DFT results

With r²SCAN+U, we obtain for CaFeMoSb₂P₆O₂₄ (R3, No. 146) an atomic volume of 12.9 Å³/atom.
Calculations on ZnLiKGeP₄ (I4̄, No. 82) with r²SCAN+rVV10 yield an atomic volume of 23.2 Å³/atom.
With HSE06, we obtain for Na₃AgMg₄(PO₄)₄·4H₂O (P1, No. 1) an atomic volume of 10.8 Å³/atom.
Calculations on SnMgNa₂Se₄ (P4/nbm, No. 125) with r²SCAN+rVV10 yield an atomic volume of 24.4 Å³/atom.